Task: estimate the HSE06 at r2SCAN's lattice result for the Be(i)–Ca(Ga) pair in hexagonal gallium mononitride (charge +1, C1 but nearly Cs symmetry) (remark: further local modes may be missing).
Answer: bond length Be-N (the shortest at the defect) 1.589 Å